First-principles data

Pca2_1 Hf$_{0.5}$Zr$_{0.5}$O$_2$ (101) slab in vacuum (4 cation layers), spontaneous polarization along c, Hf and Zr on alternating atomic planes, 1 × 2 lateral cell, positive face gains and negative face loses 1 O²⁻ per 74 Å² by LDA on r2SCAN+rVV10 geometries (remark: not checked against measurements; the bare film is only metastable; it may have no barrier to the lower form; only metastable) → energy change ΔE on adding charges to the faces of the bare film, per pair (negative if exothermic) 0.026 eV
Pca2_1 HfO$_2$ (011) slab in vacuum (8 cation layers), c as polar axis, peroxo groups on both surfaces from 1 additional O per 37 Å² on each by PBEsol on r2SCAN+rVV10 geometries (remark: not checked against measurements; includes the effect of the field from its faces' net charge; the bare film is only metastable; it may have no barrier to the lower form; only metastable) → surface peroxide formation energy E$_f$ per extra O atom (bare slab reference, O$_2$ reservoir, negative if favorable) -0.012 eV